DFT results

With RPBE//r²SCAN+rVV10, we obtain for the reaction O-H* + HfCl4 → O-HfCl3* + HCl (first ligand exchange) on GaAs(110) surface terminated by one OH per top-layer Ga and one H per top-layer As (1.35 nm² cell) (remark: r2SCAN+rVV10 missed its lab check on barriers) an activation barrier (from the adsorbed state) of 0.57 eV, a transition-state energy (relative to the separated reactants) of 0.36 eV, a reverse barrier (from the adsorbed products) of 0.09 eV and an overall barrier (largest rise from any state to a later one, desorption included) of 0.57 eV.
With RPBE//r²SCAN+rVV10, we obtain for the reaction PH3(g) + H* → PH2* + H2(g) (exchange with a surface group; the two bonds swap partners) at a surface Si atom on Si(001)-(2×1):H at an in-plane strain of +1.5% (2.44 nm² cell) (remark: not checked against measurements) an activation barrier (from the adsorbed state) of 2.08 eV, a transition-state energy (relative to the separated reactants) of 2.29 eV, a reverse barrier (from the adsorbed products) of 2.34 eV and an overall barrier (largest rise from any state to a later one, desorption included) of 2.29 eV.
Calculations on the reaction O-H* + Ru(PhEt)(Et-chd) → O-Ru(Et-chd)(PhEt·H)* (Ru(PhEt)(Et-chd) = (1-ethyl-1,4-cyclohexadiene)(ethylbenzene)ruthenium) on methylated amorphous SiO$_2$ with 2.8 × 10¹⁴ Si-CH$_3$/cm² and 1.4 × 10¹⁴ OH/cm² (SiOCH model) (1.45 nm² cell) with rev-vdW-DF2//r²SCAN+rVV10 (remark: r2SCAN+rVV10 missed its lab check on barriers; a lower path may exist; one patch of a glass that a learned potential made; the slab may have a lower form) yield an activation barrier (from the adsorbed state) of 1.36 eV and a transition-state energy (relative to the separated reactants) of 0.58 eV.
Calculations on the reaction B-O + NH3 → B-NH2 + H-O of one molecule with one B-O bond in BSG dielectric containing four boron atoms per 15 silicon atoms (represented by Si$_{30}$B$_8$O$_{72}$) (mean over 3 typical bonds) with r²SCAN+rVV10 (remark: barely checked against measurements; the glass is a bond-switching model; probably about 0.2 eV too low, to judge by coupled cluster on molecules; at some sites it includes the molecule's move from another atom, where it may react more easily) yield an activation barrier (from the molecule's lowest state beside the bond) of 1.69 eV.
Calculations on the ligand transfer F* + SiCl4 → Cl* + SiFCl3, which hands Cl to a top Ga atom (originally bonded to 5 F) on 5-fold site on the GaF$_3$(01$\bar{1}$2) surface (2.01 nm² cell) with r²SCAN+rVV10 (remark: this method missed its lab check on barriers) yield an activation barrier (from the adsorbed state) of 0.35 eV, a transition-state energy (relative to the separated reactants) of -0.39 eV, a reverse barrier (from the adsorbed products) of 0.74 eV and an overall barrier (largest rise from any state to a later one, desorption included) of 0.54 eV.
Calculations on the reaction N-H* + SiMe(NMe2)3 → N-SiMe(NMe2)2* + HNMe2 (first ligand exchange) on β-Si$_3$N$_4$(0001) surface with 6.0 NH$_2$/nm² and 6.0 NH/nm² (1.50 nm² cell) with ωB97M-V//r²SCAN+rVV10 (remark: r2SCAN+rVV10 missed its lab check on barriers) yield an activation barrier (from the adsorbed state) of 2.06 eV, a transition-state energy (relative to the separated reactants) of 1.36 eV, a reverse barrier (from the adsorbed products) of 2.17 eV and an overall barrier (largest rise from any state to a later one, desorption included) of 2.06 eV.
Calculations on the etch step (*Ge)(*GeF)(*Si)SiF + HF(g) → (*GeF)(*Si)SiF2 + *GeH (HF breaking the Si-Ge back bond) on fluorine-passivated Si$_{0.5}$Ge$_{0.5}$(100)-2×1 surface with a single F bonded to every dimer atom (at the Si that starts bonded to F at 1.59, Si at 2.35, Ge at 2.39 and Ge at 2.47 Å, whose 2.39 Å bond breaks, 1.22 nm² cell) with rev-vdW-DF2//r²SCAN+rVV10 (remark: r2SCAN+rVV10 missed its lab check on barriers; one random arrangement of the alloy) yield an activation barrier (from the adsorbed state) of 1.48 eV, a transition-state energy (relative to the separated reactants) of 0.99 eV and a reverse barrier of 1.47 eV.
With RPBE//r²SCAN+rVV10, we obtain for the reaction O-H* + AlMe3 → O-AlMe2* + CH4 (first ligand exchange) on hydroxylated monoclinic HfO2(-111), with 2.3 terminal OH and 2.3 bridging OH per nm² (1.31 nm² cell) (remark: r2SCAN+rVV10 missed its lab check on barriers) an activation barrier (from the adsorbed state) of 0.52 eV, a transition-state energy (relative to the separated reactants) of 0.29 eV and a reverse barrier (from the adsorbed products) of 2.10 eV.
Calculations on the reaction MoCl5 → MoCl4* + Cl* at a full inhibitor layer of hexafluoroacetylacetone (enol) (bound by Hhfac → C5HO2F6* + ½ H2; 2.8 per nm²) on clean (100) surface of TiN (1.78 nm² cell) with optB88-vdW//r²SCAN+rVV10 (remark: not checked against measurements; an unconfirmed saddle; the adsorbed precursor is ionized, so this holds only at about one per cell) yield an activation barrier (from the adsorbed state) of 1.26 eV.
With r²SCAN+rVV10, we obtain for the reaction Al-N + NH3 → Al-NH2 + H-N of one molecule with one Al-N bond in amorphous AlN network (at one 1.9 Å bond picked as typical, with the attacked Al bonded to 4 N, and the leaving N to 4 Al at angles of 112°, 116° and 121° to the bond) (remark: barely checked against measurements; a learned potential made the glass; other bonds change too; probably about 0.2 eV too low, to judge by coupled cluster on molecules; the search is unsure in glasses with a metal; next to no barrier is left with zero-point energy; the attacked bond doesn't fully break) an activation barrier (from the molecule's lowest state beside the bond) of 0.10 eV.
With ωB97M-V//r²SCAN+rVV10, we obtain for the reaction SiCl4(g) → SiCl3* + Cl* (dissociative adsorption) at two neighbouring atoms of a step's edge (bare C and bare C) on otherwise H-passivated 4H-SiC(0001) surface with bilayer-high steps (2.62 nm² cell) (remark: r2SCAN+rVV10 missed its lab check on barriers; a spin crossing wasn't calculated) an activation barrier (from the adsorbed state) of 1.37 eV, a transition-state energy (relative to the separated reactants) of 0.92 eV, a reverse barrier of 2.62 eV and an overall barrier (largest rise from any state to a later one) of 1.37 eV.
Calculations on the reaction EtOH → OEt* + H* (by O-H scission; EtOH = ethanol) on bare Pt(111) slab (1.07 nm² cell) with rev-vdW-DF2//r²SCAN+rVV10 (remark: r2SCAN+rVV10 missed its lab check on barriers; its electronic state is in doubt) yield an activation barrier (from the adsorbed state) of 0.82 eV and a transition-state energy (relative to the separated reactants) of 0.18 eV.